Calculated properties

| Crystal | Space group | Case | Theory | Remark | Result |
|---|---|---|---|---|---|
| Ag₂PtMoTe₆ | P3 | - | PET-MAD, harmonic, on a structure that the potential relaxed and DFT didn't | - | lowest optical phonon at Γ (negative if imaginary) by a learned potential 1 cm⁻¹; highest phonon at Γ without the LO shift by a learned potential 286 cm⁻¹; lowest phonon among the waves that double the cell (negative if imaginary) by a learned potential -1 cm⁻¹; top of the phonon spectrum by a learned potential 286 cm⁻¹ |
| Co2GaF7 | P21/c | - | r2SCAN+U | - | computed band gap 3.56 eV |
| CaZr₅C₃ | P4/mmm | - | r2SCAN | - | largest atomic moment 0.20 μB; magnetisation 0.00 T; size of the spin polarisation at Fermi level 0.00 %; lead of parallel spins over the best other order -4 meV per magnetic atom |
| Ca₅P₃ | C2/m | - | r2SCAN+rVV10 | - | density 2.46 g/cm³; energy above competing phases -33 meV/atom; cohesive energy 4.01 eV/atom; states at Fermi level 0.04 per eV per atom |
| BaSrRuNbO6 | F-43m | (211) surface | r2SCAN | - | surface energy 1.47 J/m² |
| CrGa₄Ge | Pnnm | - | r2SCAN | - | net moment 0.00 μB per atom |
| Ta2Ir5Si | P-62m | - | PBEsol | - | energy of formation -0.68 eV per atom |
| NaMgScWO6 | P21 | - | r2SCAN | - | volume 10.8 Å³ per atom |
| cesium selenide (Cs₂Se) | Pnma | - | r2SCAN | - | net moment 0.00 μB per atom |
| AlCrO4F | Cmc21 | - | r2SCAN+rVV10 | - | computed band gap 2.80 eV |
| Pd₃B₂ | P2₁/c | - | r2SCAN | - | energy of formation -0.20 eV per atom |
| CoGaNbS₄ | P2₁/m | - | r2SCAN+rVV10 | - | largest atomic moment 2.05 μB; magnetisation 0.00 T; size of the spin polarisation at Fermi level 0.00 %; lead of parallel spins over the best other order -88 meV per magnetic atom |
| Sc₂Ti₂N₃ | C2/m | - | PBEsol+DMFT at 600 K with a fixed double counting | - | magnetic ions' share of the states at the poorer edge of the gap by DMFT, taken as 0 if there is no gap or a wide band sets it 0.00 % |
| Al2MoO6 | P42/mnm | - | r2SCAN | - | density 4.73 g/cm³; energy above competing phases 60 meV/atom; cohesive energy 6.03 eV/atom |
| manganese diphosphide (MnP₂) | Pnnm | double counting: fixed, bands: r2scan, kelvin: 600 | r2SCAN+DMFT at 600 K with a fixed double counting, paramagnetic | - | paramagnet's gap by DMFT 0.0 eV; paramagnet's largest lasting local moment along one axis by DMFT 0.95 μB; largest instantaneous local moment along one axis by DMFT 1.99 μB |
| InMoO | P2/m | - | r2SCAN | - | net moment 0.00 μB per atom |
| Li₃CaCuTe₃(101̄4) surface | R3m | - | r2SCAN+rVV10 | - | surface energy 0.38 J/m² |
| Ti₂CN₄ | Pnma | - | r2SCAN+rVV10 | - | net moment 0.00 μB per atom |
| CuAlCrO₄ | C2/c | start: HSE06 | G0W0 from HSE06 | - | band gap by G0W0 from HSE06 3.50 eV; least direct gap within one spin by G0W0 from HSE06 3.51 eV; splitting of the conduction edge between the spins by G0W0 from HSE06 2.21 eV; splitting of the valence edge between the spins by G0W0 from HSE06 0.79 eV |
| Ca2CoPd2Si | C2/m | (20-1) surface, no spin | PBEsol | - | surface energy 1.18 J/m² |
| CuAl₂PN₄(110) surface | I4̄2m | - | r2SCAN | - | surface energy 2.34 J/m² |
| Au₂Al₃Si₅ | Cmm2 | - | r2SCAN | - | volume 19.7 Å³ per atom |
| ScB₃S₆ | P2₁/c | - | r2SCAN+rVV10 | - | density 2.22 g/cm³; energy above competing phases 49 meV/atom; cohesive energy 5.02 eV/atom |
| HoMnPS | P63mc | - | r2SCAN+rVV10 | 4f moments left out | largest atomic moment 3.95 μB; magnetisation 0.00 T; lead of parallel spins over the best other order -176 meV per magnetic atom |
| Ta2NiO4Se2 | P21/c | - | r2SCAN+rVV10 | - | net moment 0.00 μB per atom |
| BiP₂O₆F | P2₁/c | - | r2SCAN+rVV10 | - | volume 13.6 Å³ per atom |
| Sr₄CoFeN₄ | Cm | - | r2SCAN | - | energy of formation -0.69 eV per atom |
| Co₃Cu₅ | R3̄m | - | r2SCAN | - | bulk modulus 176 GPa |
| Ti₂MoN₄ | Pnma | - | r2SCAN | - | energy of formation -1.31 eV per atom |
| CuMoS₂ | F4̄3m | - | r2SCAN+rVV10 | - | net moment 0.00 μB per atom |
| Hf₃NbC₄ | R3̄m | - | r2SCAN | - | net moment 0.00 μB per atom |
| TaNb7Mn16Sn8 | F-43m | - | r2SCAN+DMFT at 600 K with a fixed double counting | - | magnetic ions' share of the states at the poorer edge of the gap by DMFT, taken as 0 if there is no gap or a wide band sets it 0.00 % |